DFT results

HfZrO4 in Pc, Sr on Hf's site, polar orthorhombic phase, Hf and Zr in alternate (001) planes, charge 0, atom: Sr with 8 O at 2.34 to 2.88 Å, part of the defect by HSE06 ΔSCF on r2SCAN geometries (remark: such values missed their lab check, which had only other elements) => core-level Sr 3d binding-energy shift (relative to Sr on Hf's site at charge -2) 1.30 eV
A-type lanthanum oxide, substitutional zirconium impurity at the lanthanum site paired with a substitutional strontium impurity at the lanthanum site (Zr$_{\mathrm{La}}$–Sr$_{\mathrm{La}}$), charge 0, atom: Sr with 7 O at 2.42 to 2.97 Å, part of the defect by r2SCAN ΔSCF (remark: such values missed their lab check, which had only other elements) => core-level Sr 3d binding-energy shift (relative to Sr on La's site at charge -1) 0.27 eV, initial-state part of the Sr 3d shift (relative to Sr on La's site at charge -1) 0.25 eV, final-state (screening) part of the Sr 3d shift (relative to Sr on La's site at charge -1) 0.02 eV
rhombohedral lanthanum aluminate, substitutional strontium impurity at the lanthanum site paired with a substitutional silicon impurity at the aluminum site (Sr$_{\mathrm{La}}$–Si$_{\mathrm{Al}}$), charge 0, atom: Sr with 12 O at 2.58 to 2.86 Å and 2 Al at 3.26 Å, part of the defect by PBEsol ΔSCF on r2SCAN geometries (remark: such values missed their lab check, which had only other elements) => core-level Sr 3d binding-energy shift (relative to Sr on La's site at charge -1) 0.09 eV